DFT results

## InS, Ga substituting for In in a sheet, 1 in 18
GGA-PBEsol results
theoretical width of the largest electronic gap close to E_F: 1.780 eV
theoretical E_LUMO − E_HOMO: 1.780 eV

## Zn3GaO4 [I-42m], neutral H interstitial, 32-atom cell, from the pure elements
r²SCAN results
formation energy E_f: 0.18 eV

## L10 AuCu [P4/mmm], Pt substituting for Au, 1 in 16
PET-OMAD-S (machine-learned potential) results
substitutional energy: -0.27 eV

## Ge4SeTeS2 [Pm]
HSE results
remark: doubtful: it includes the strain energy of another functional's geometry
ΔE_mix vs. Pm Ge₄SeTe₃ and Pm Ge₄SeS₃: -6.429 meV/atom

## ZrTiSnS6 [R3]
rVV10 results
wavenumber of the lowest-lying optical phonon at the Brillouin zone centre (negative if imaginary): 46.90 1/cm

## Cu4MnTe3Se [Cm]
HSE results
theoretical band gap: 0.00 eV

## LaH2I [R-3m]
HSEsol results
m_e*: 1.45 m_0

## Mn₈In [#139]
vdW-DF-cx results
electronic DOS in a window of about ±0.4 eV centered on the Fermi energy: 1.250 states/eV per atom

## B2 PtAl (110) surface, 6.5 Å thick
PET-OMat-S (machine-learned potential) results
γ_surf: 0.95 J m⁻²

## K₂RuF₂Cl₄ [#12], Rb at the K position, substituted fraction x = 1/8
HSE results
remark: doubtful
theoretical width of the largest electronic gap close to E_F: 2.227 eV

## A15 Ti₃Ir
SCAN+rVV10 results
electronic DOS in a window of about ±0.4 eV centered on the Fermi energy: 1.239 states/eV per atom

## Sr₂MgAu₄Ge₃ [#21], Ga at the Ge position (4-fold site), substituted fraction x = 1/9
r²SCAN results
electronic DOS in a window of about ±0.4 eV centered on the Fermi energy: 0.409 states/eV per atom